| Compound | Case | Functional | Remark | Segregation energy from the ninth atomic layer to the top atomic layer (negative if favourable) [eV] | Segregation energy from the ninth atomic layer to the second atomic layer, negative if favorable [eV] | Segregation energy L9 → L3 (between dimer rows), negative if segregation is favoured [eV] | E_seg(9→3, under a dimer row), negative if favourable [eV] | Segregation energy from the ninth atomic layer to the fourth atomic layer (between the dimer rows), negative if favorable [eV] | Layer-9-to-layer-4 segregation energy at an under-row site, negative for favourable segregation [eV] |
|---|---|---|---|---|---|---|---|---|---|
| 2×1-reconstructed silicon (001) surface passivated with hydrogen | neutral In atom on Si's site, in-plane supercell area of 2.36 nm² | RPBE//r2SCAN+rVV10 | r2SCAN+rVV10 missed its lab check | -0.43 | -0.27 | -0.45 | 0.12 | -0.29 | 0.25 |